With r²SCAN, we obtain for PtCuZn2 (space group Pmmn, no. 59) a calculated E_gap of 0.00 eV. Calculations on Cr2P5O16 (space group P2/c) with r2SCAN+U yield an elastic constant C46 of 9.1 GPa. With r²SCAN, we obtain for LaNi2Ga (space group Pmma, no. 51) a Bader partial charge averaged over La sites of 1.36 e, a Bader partial charge averaged over Ni sites of -0.45 e and a Bader partial charge averaged over Ga sites of -0.47 e. Calculations on Mg6Ag5Au (space group Cmmm, no. 65) with r²SCAN yield a calculated E_gap of 0.00 eV.